CaCd2Cl6 [C2/m] was studied in r2SCAN meta-GGA, where its net magnetic moment equals 0.00 μB per atom.
Pt2IrO6 [P2/m] was studied in r2SCAN meta-GGA, where its net magnetic moment equals 0.00 μB per atom.
Within r2SCAN meta-GGA, Bi2Fe4O9 [R-3c] is found to have a net magnetic moment of 0.00 μB per atom.
MgNb4Fe5Sb5 [I-4] was studied in r2SCAN meta-GGA (remark: the magnetic order is undecided), where its net magnetic moment equals 0.20 μB per atom.
Ba3Sn3Bi4 [Pm] was studied in r2SCAN meta-GGA, where its net magnetic moment equals 0.00 μB per atom.
Ho2Mn2Fe2Ge2CN [C2/m] was studied in r2SCAN meta-GGA (remark: 4f moments left out), where its net magnetic moment equals 0.00 μB per atom.
Within r2SCAN meta-GGA, Ru2Cu3 [I4/mmm] is found to have a net magnetic moment of 0.00 μB per atom.
Ti3AuSb5 [Pmmn] was studied in r2SCAN+rVV10 (remark: the magnetic order is undecided), where its net magnetic moment equals 0.07 μB per atom.
Within r2SCAN+rVV10, TiTaBi2 [Cmce] is found to have a net magnetic moment of 0.00 μB per atom.
Within r2SCAN+rVV10, 1T-Sc2CCl2 is found to have a net magnetic moment of 0.00 μB per atom.
Cu7MgRh6O14 [P-1] was studied in r2SCAN meta-GGA (remark: the magnetic order is undecided), where its net magnetic moment equals 0.04 μB per atom.
calcite-type SrCO3 [R-3c] was studied in r2SCAN+U, where its net magnetic moment equals 0.00 μB per atom.